[DFT (r2SCAN)] vanadium metal in Im-3m, #229, Cl_i diffusion, Cl in 8-fold V coordination at the rate-determining saddle point for three-dimensional diffusion (remark: run without spin, though r2SCAN would give the crystal moments): energy ħω of the lower of the two Cl modes transverse to the diffusion path (frozen lattice) = 51 meV, higher Cl vibrational frequency ħω normal to the jump path in a rigid host lattice = 51 meV